## GeV4Se8 (I-4m2, tetragonal)
r2SCAN results
occupation n_4s per Ge atom: 1.4
EF-referenced center of mass of the occupied Ge 4s partial DOS: -9.70 eV
occupation n_4p per Ge atom: 2.1
occupation n_3d per V atom: 3.7
EF-referenced center of mass of the occupied V 3d partial DOS: -1.92 eV
occupation n_4p per Se atom: 4.5

## C12H16Cl2O3S (P-1, triclinic)
r²SCAN+rVV10 results
nearest-neighbour C–H distance: 1.08 Å
C–C nearest-neighbor distance: 1.38 Å
nearest-neighbour O–S distance: 1.43 Å
nearest-neighbour C–O distance: 1.47 Å
nearest-neighbour C–Cl distance: 1.81 Å

## CdNiSnO4 (Imma, orthorhombic), 119Sn Mössbauer parameters
r2SCAN results
Sn Mössbauer isomer shift with respect to CaSnO3 or SnO2: 0.32 mm/s
quadrupole splitting ΔEQ of Sn: 1.01 mm/s
main component Vzz of the EFG tensor at Sn: -11.2 ×10²¹ V/m²
quadrupole asymmetry parameter for tin: 0.75

## CaSn2Se3 (Immm, orthorhombic)
r²SCAN+rVV10 results
b-axis hole mass mh,b: 0.079 m0
m*h,a: 0.29 m0
effective mass of holes in the c direction: 0.33 m0

## Rh2IrZn9 (P-1, triclinic)
r2SCAN results
CIELAB lightness L*: 78
CIELAB a* (+ red, − green): 0.00
CIELAB b*: 4
CIELAB chroma C*: 4

## TlNCl (Immm, orthorhombic)
r²SCAN+rVV10 results
E above hull: 48 meV atom⁻¹
E_coh: 3.60 eV per atom
crystallographic density Dx: 5.00 g cm⁻³
E_form (SOC): -0.721 eV per atom

## La3Al4Si2 (C2/m, monoclinic)
r2SCAN results
mean Bader atomic volume of lanthanum: 24.4 Å^3
mean Bader atomic volume of aluminum: 16.6 Å^3
mean Bader atomic volume of silicon: 33.0 Å^3

## HfNiAu (I4mm, tetragonal)
r2SCAN results
mean Bader effective charge QB of Hf: 1.74 e
mean Bader effective charge QB of Ni: -0.59 e
mean Bader effective charge QB of Au: -1.15 e

## Ca3Pu2TaN6 (C2/m, monoclinic)
r2SCAN results
mean Bader effective charge QB of Ca: 1.43 e
mean Bader effective charge QB of Pu: 1.89 e
mean Bader effective charge QB of Ta: 2.47 e
mean Bader effective charge QB of N: -1.76 e

## TlEuCl3 (Cmcm)
r²SCAN+rVV10 shifted to the HSE06 gap results
long-wavelength refractive index: 1.86
electronic dielectric constant: 3.48
n at 589 nm: 1.93
birefringence Δn at long wavelengths: 0.042
Δn at 589 nm: 0.069
energy at which direct absorption first reaches 1 per micrometre: 2.57 eV

## La2Ni2Ge2C (C2/m, monoclinic)
r2SCAN results
G-modulus: 36.3 GPa
Young's modulus E: 94.9 GPa
Poisson's ratio ν: 0.31
crystallographic density Dx: 7.02 g cm⁻³
bulk modulus B: 73.1 GPa
universal elastic anisotropy (AU): 2.2

## C20H20Br4I2N4 (P-1, triclinic)
r²SCAN+rVV10 results
single-crystal elastic constant C44: 7.8 GPa
single-crystal elastic constant C55: 8.6 GPa
single-crystal elastic constant C66: 7.8 GPa
single-crystal elastic constant C14: -1.9 GPa
single-crystal elastic constant C15: 2.9 GPa
single-crystal elastic constant C16: -3.0 GPa